compound; symmetry; functional; theoretical density [g/cm3]; energy above the convex hull of competing phases [meV/atom]; crystal binding energy relative to isolated atoms [eV/atom]; density of states at the Fermi level [per eV per atom]
Zr5Sn3O; P6_3/mcm, no. 193; DFT (r2SCAN); 7.74; 13; 5.71; 0.55
CaRh2Ge2; I4/mmm, no. 139; DFT (r2SCAN); 7.27; -108; 5.01; 0.28